Computed values

1. the reaction Mo(N(CH3)2)4* → Mo(N(CH3)2)3* + N(CH3)2* on Si-terminated tetragonal MoSi2(112): RPBE//rev-vdW-DF2 (remark: this method puts whole depositions too far uphill) reaction energy at infinite separation of the adsorbed species -2.77 eV
2. hydroxylated SrO-terminated (001) surface of tetragonal SrTiO3 with 3.3 Sr–Sr bridging OH/nm² and 3.3 lattice OH/nm², etch step *Sr + *OH + HF(g) + HF(g) → *Sr-F + HF(g) + H2O(g) (HF turning OH into H2O, with a second HF as the proton's relay, with its F going to Sr), 1.21 nm² surface cell: RPBE//r2SCAN+rVV10 (remark: not checked against measurements; the surface is metastable, as it has a lower form) reaction energy ΔE = E(separated products) − E(separated reactants), best site found -0.82 eV
3. Y2O3 (bixbyite), (111) surface, no adsorbates, ligand transfer O* + NbCl5 → O-NbCl4* + Cl*, which hands Cl to a top Y atom (originally bonded to 5 O), 1.94 nm² surface cell: rev-vdW-DF2//r2SCAN+rVV10 (remark: not checked against measurements; the ligand ends on another atom) energy of reaction, separated reactants to product -3.86 eV, E_rxn at the lowest-energy site found, separated reactants → product -4.32 eV
4. the reaction SiH2I2* → SiHI2* + H* on Ni-terminated δ-Ni2Si(100) (axes b < a < c) precovered with 2.9 PF3 per nm², 1.05 nm² cell: optB88-vdW//rev-vdW-DF2 (remark: not checked against measurements; the layer rearranges into a higher form than its reference, and a lower one may exist; a pose with a barely broken bond is lower; an adsorbate has partly split; an adsorbed state may be short-lived; it may split as it lands) reaction energy at infinite separation of the adsorbed species -0.22 eV
5. reaction dmap* → CH3N(CH3)CH2C(CH3)O* + H* on Al/Ni-terminated NiAl(110) precovered with 2.4 dmap per nm², 1.64 nm² cell, dmap: 1-dimethylamino-2-propoxide: r2SCAN+rVV10//rev-vdW-DF2 (remark: not checked against measurements; the layer rearranges into a higher form than its reference, and a lower one may exist; the layer rearranges into a lower form than its reference; the layer has a lower arrangement that the search missed) reaction energy at infinite separation of the adsorbed species 0.51 eV
6. PH3* → PH2* + H* on Al/Cu-terminated θ-CuAl2(101): r2SCAN+rVV10//rev-vdW-DF2 (remark: not checked against measurements) reaction energy at infinite separation of the adsorbed species -0.61 eV
7. HCOOH* dissociation into COOH* + H* on the Ir(211) surface at an acac coverage of 1.6 nm⁻², 1.82 nm² cell, acac: acetylacetonate: RPBE//rev-vdW-DF2 (remark: not checked against measurements; the layer rearranges into a lower form than its reference; the layer has a lower arrangement that the search missed; the search may have missed a lower arrangement of the layer) reaction energy at infinite separation of the adsorbed species -1.22 eV
8. OC(O)CHCO* dissociation into CHC(O)O* and CO* on Rh(100): r2SCAN+rVV10//rev-vdW-DF2 (remark: not checked against measurements) reaction energy at infinite separation of the adsorbed species -0.20 eV
9. the reaction Al(N(CH3)2)2F* → Al(N(CH3)2)F* + N(CH3)2* on Al-terminated Ni2Al3(10-11): optB88-vdW//rev-vdW-DF2 (remark: this method puts whole depositions too far uphill) reaction energy at infinite separation of the adsorbed species 0.35 eV
10. amorphous-phase Nb2O5, reaction Nb-O + HCl → Nb-Cl + H-O of one molecule with one Nb-O bond, min. found across such bonds: rev-vdW-DF2 on r2SCAN+rVV10 geometries (remark: the same calculation in r2SCAN+rVV10 missed its lab check on reaction energies; a learned potential made the glass; the search is unsure in glasses with a metal; the attacked bond doesn't fully break) overall reaction energy from the free gas molecule and guest-free glass to the product (negative if downhill) -1.06 eV
11. dissociation of adsorbed SiBrCl into adsorbed SiBr and adsorbed Cl on the Si-terminated (021) surface of ZrSi2 (c < a < b setting): RPBE//rev-vdW-DF2 (remark: not checked against measurements) reaction energy at infinite separation of the adsorbed species -0.81 eV
12. *PFO → *PF + *O over Pt(111): rev-vdW-DF2 (remark: not checked against measurements) reaction energy at infinite separation of the adsorbed species 0.69 eV
13. LiF(100) slab, ligand transfer F* + Hhfac → hfac* + HF, which hands hfac to a top Li atom (originally bonded to 5 F), 1.18 nm² surface cell: RPBE//r2SCAN+rVV10 (remark: not checked against measurements; the product has a lower form) ΔEr from isolated reactants to desorbed products 1.64 eV
14. Ge(111):H, reaction Si(SiH3)4(g) + H* → Si(SiH3)3* + SiH4(g) (exchange with a surface group; the two bonds swap partners) at a surface Ge atom, 1.25 nm² surface cell: HSE06-D3(BJ)//r2SCAN+rVV10 (remark: not checked against measurements) reaction energy after desorption of the gaseous product, relative to the separated reactants -0.82 eV
15. surface reaction HCOOH_ads → COOH_ads + H_ads on Mo(110) with 7.1 × 10¹⁴ cm⁻² of preadsorbed CO, surface cell area 1.12 nm²: RPBE//rev-vdW-DF2 (remark: not checked against measurements) reaction energy at infinite separation of the adsorbed species -0.71 eV
16. the reaction Al(C2H5)I* → AlI* + C2H5* on Al/Cu-terminated η2-CuAl(001) (axes b < c < a): RPBE//rev-vdW-DF2 (remark: this method puts whole depositions too far uphill) reaction energy at infinite separation of the adsorbed species -0.01 eV